Calculated properties

Cd2PbS3 (No. 1)
functional: MACE-MPA-0 (machine-learned potential)
remark: doubtful: the cells may differ in a second way, such as a distortion that only some of them made, so their differences needn't come from the stated change
energy relative to the Imm2 ordering: 0.338 meV per atom

AlGa2P3 (No. 8)
functional: PET-OMat-S+D3(BJ) (machine-learned potential)
energy relative to the Imm2 ordering: -0.193 meV per atom

B4CoFe3 (No. 20)
functional: r²SCAN+rVV10
remark: doubtful: it includes the strain energy of another functional's geometry
energy relative to the Imm2 ordering: 13.34 meV per atom

Al2GaP3 (No. 8)
functional: revPBE
remark: doubtful: it includes the strain energy of another functional's geometry
energy relative to the Imm2 ordering: -0.307 meV per atom

GaScAl2O6 (Pmma), Pmma order with 67% unlike pairs
functional: r2SCAN
energy relative to the Imm2 ordering: 14.77 meV per atom

Al2LuO6Y (No. 51), Pmma order with 33% unlike pairs
functional: SevenNet-l3i5 (machine-learned potential)
energy relative to the Imm2 ordering: 1.196 meV per atom

As2Ga3P (No. 8)
functional: PET-OMat-S (machine-learned potential)
energy relative to the Imm2 ordering: 2.189 meV per atom

In2GaN3 (Cc)
functional: GFN1-xTB (tight binding)
energy relative to the Imm2 ordering: -2.321 meV per atom

ordered Sn0.25Ge0.5Si0.25O2 (No. 59)
functional: PBEsol
energy relative to the Imm2 ordering: -2.560 meV per atom

ordered Ba0.5Sr0.5TiO3 (No. 38)
functional: PBE0
remark: doubtful: it includes the strain energy of another functional's geometry
energy relative to the Imm2 ordering: -5.681 meV per atom

Al2LaLuO6 (No. 51), Pmma order with 33% unlike pairs
functional: TPSS
remark: doubtful: it includes the strain energy of another functional's geometry
energy relative to the Imm2 ordering: 4.413 meV per atom

ordered Sn0.5Si0.25Ge0.25O2 (No. 71)
functional: MACE-MPA-0 (machine-learned potential)
energy relative to the Imm2 ordering: 3.397 meV per atom

GaIn2P3 (No. 8), P1 order
functional: PBE+D3
remark: doubtful: it includes the strain energy of another functional's geometry
energy relative to the Imm2 ordering: 5.646 meV per atom

LaNaO6Zr2 (No. 51), Pmma order with 33% unlike pairs
functional: MACE-MPA-0 (machine-learned potential)
energy relative to the Imm2 ordering: -25.77 meV per atom

ordered In0.4Ga0.4Al0.2N (No. 119)
functional: PET-OMAD-S (machine-learned potential)
energy relative to the Imm2 ordering: 2.564 meV per atom

BaO6PbSnTi (No. 39)
functional: HSEsol
remark: doubtful: it includes the strain energy of another functional's geometry
energy relative to the Imm2 ordering: 3.122 meV per atom

AlAs3Ga2 (No. 9)
functional: r2SCAN
remark: doubtful: it includes the strain energy of another functional's geometry
energy relative to the Imm2 ordering: -0.013 meV per atom

ordered Ba0.5Sr0.5ZrO3 (No. 123), P4/mmm order with 67% unlike pairs
functional: PBEsol
remark: doubtful: it includes the strain energy of another functional's geometry
energy relative to the Imm2 ordering: 16.94 meV per atom

ordered Sr3Sn0.5Ge0.5O (No. 51), Pmma order with 67% unlike pairs
functional: optB88-vdW
remark: doubtful: it includes the strain energy of another functional's geometry
energy relative to the Imm2 ordering: -0.447 meV per atom

GaInN3Sc (No. 15)
functional: r²SCAN+rVV10+SOC
remark: doubtful: it includes the strain energy of another functional's geometry
energy relative to the Imm2 ordering: -0.735 meV per atom

GaAl2Sb3 (Cc)
functional: MACE-MPA-0 (machine-learned potential)
energy relative to the Imm2 ordering: -0.051 meV per atom

MgO3Zn2 (No. 8)
functional: PBEsol
energy relative to the Imm2 ordering: 0.711 meV per atom

MgZnHgTe3 (C2221)
functional: PBE
remark: doubtful: it includes the strain energy of another functional's geometry
energy relative to the Imm2 ordering: 0.651 meV per atom

Cd3SSe2 (No. 8)
functional: SevenNet-0 (machine-learned potential)
energy relative to the Imm2 ordering: 1.666 meV per atom